## Rh3Cu (space group I4/mmm)
linear response in r²SCAN results
electron-phonon coupling λ: 0.35

## Y6Ag2In (space group Immm)
linear response in r²SCAN results
electron-phonon coupling λ: 0.51

## Hf6CN5 (space group C2/m)
linear response in r²SCAN results
electron-phonon coupling λ: 0.59

## Ge2SiAs3 (space group P-3m1)
linear response in PBEsol results
electron-phonon coupling λ: 0.79

## Ti4TaN5 (space group I4/m)
linear response in r²SCAN results
electron-phonon coupling λ: 0.92

## Sr2RhGa (space group R3m)
linear response in r²SCAN results
electron-phonon coupling λ: 0.30

## Rh (space group Fm-3m), spin-orbit: if heavy
linear response in r²SCAN results
electron-phonon coupling λ: 0.414
experimental value: electron–phonon coupling constant 0.27 (empirical, from tunnelling, Tc and specific heat)

## DyPdZn (space group P-62m)
linear response in r²SCAN results
electron-phonon coupling λ: 0.68

## MoPd7 (space group C2/m), spin-orbit: if heavy
linear response in r²SCAN results
electron-phonon coupling λ: 0.24

## Cu3Ga (space group I4/mmm)
linear response in r²SCAN results
electron-phonon coupling λ: 0.30

## Zr4NbN4 (space group I4/m)
linear response in r²SCAN results
electron-phonon coupling λ: 0.48

## GaTi3N2 (space group P63/mmc)
linear response in r²SCAN results
electron-phonon coupling λ: 0.58

## PdAs2 (space group Pa-3)
linear response in r²SCAN results
electron-phonon coupling λ: 0.10

## Sc4Pd3Cu (space group P4/mmm)
linear response in r²SCAN results
electron-phonon coupling λ: 0.38

## Ta2Al4C5 (space group R-3m)
linear response in r²SCAN results
electron-phonon coupling λ: 0.94

## Ti2InN MAX phase
linear response in r²SCAN results
electron-phonon coupling λ: 0.44

## ScZr2Bi (space group Cmcm)
linear response in r²SCAN results
electron-phonon coupling λ: 0.49

## Ga4Se3S2 (space group C2/m)
linear response in PBEsol results
electron-phonon coupling λ: 0.50

## Y2Rh9B6 (space group P6/mmm)
linear response in r²SCAN results
electron-phonon coupling λ: 0.15

## Ti3AlC4 (space group Pm-3m)
linear response in PBEsol results
electron-phonon coupling λ: 0.39

## La4Zn2O (space group I4/mmm)
linear response in r²SCAN results
electron-phonon coupling λ: 0.256

## Dy2BC (space group Cmcm), spin-orbit: if heavy
linear response in r²SCAN results
electron-phonon coupling λ: 1.09

## Y3Pd2 (space group R-3)
linear response in r²SCAN results
electron-phonon coupling λ: 0.71

## Zr9TiIn2 (space group P4/mmm)
linear response in r²SCAN results
electron-phonon coupling λ: 0.69

## Sc5O7 (space group C2/m), spin-orbit: if heavy
linear response in r²SCAN results
electron-phonon coupling λ: 0.29

## Ni3PtSi4 (space group P2_1/m)
linear response in r²SCAN results
electron-phonon coupling λ: 0.29

## Ti2VC3 (space group Immm)
linear response in r²SCAN results
electron-phonon coupling λ: 0.54

## Sr2CuGa (space group R3m)
linear response in r²SCAN results
electron-phonon coupling λ: 0.35

## Ti2SiC (space group P6_3/mmc)
linear response in r²SCAN results
electron-phonon coupling λ: 0.37

## BaZn (space group Pm-3m)
linear response in r²SCAN results
electron-phonon coupling λ: 0.57

## Mg2CdIn5 (space group Pbam)
linear response in r²SCAN results
electron-phonon coupling λ: 0.678

## Li3ZnAl2 (space group P2_1/m)
linear response in r²SCAN results
electron-phonon coupling λ: 0.23